Q: What does optB86b-vdW on r2SCAN geometries give for Ga migration by the vacancy mechanism in Ni2Al3 [P-3m1] (on Ni's site, paired with a vacancy of Ni, rich limits set by the pure elements or spontaneous vacancies, ignoring other compounds) (remark: the same calculation in r2SCAN missed its lab check; the whole cell distorts, so it may depend on the cell's size; an upper bound; diffusion in real samples may be far faster)?
A: The activation energy of diffusion with equilibrium vacancies, Ni-rich is 4.42 eV and the activation energy of diffusion with equilibrium vacancies, Al-rich is 2.87 eV.